Computed values

1. ZrSi2O6 [C2/c], zirconium interstitial: HSE06 (+1/0) defect level above the top of the valence band 5.60 eV, (+1/0) defect level below the bottom of the conduction band 1.18 eV, (0/−1) defect level above the top of the valence band 5.95 eV, (0/−1) defect level below the bottom of the conduction band 0.84 eV, (−1/−2) defect level above the top of the valence band 6.38 eV, (−1/−2) defect level below the bottom of the conduction band 0.41 eV
2. alpha-quartz SiO2, complex formed by sulfur incorporated on the oxygen sublattice and a silicon monovacancy: r2SCAN (+2/0) defect level above the top of the valence band 2.93 eV, (0/−2) defect level above the top of the valence band 4.50 eV
3. Zn2SnO4 [Cmmm], tin-on-zinc antisite defect: r2SCAN with HSE06 band edges (remark: further charges may be stable) (+2/+1) defect level above the top of the valence band 2.44 eV, (+2/+1) defect level below the bottom of the conduction band 0.05 eV, (+1/0) defect level above the top of the valence band 2.47 eV, (+1/0) defect level below the bottom of the conduction band 0.01 eV
4. NaRhZrO4 [Imma], sodium-on-rhodium antisite defect: r2SCAN with HSE06 band edges (remark: further charges may be stable) (−1/−2) defect level above the top of the valence band 0.88 eV, (−1/−2) defect level below the bottom of the conduction band 2.20 eV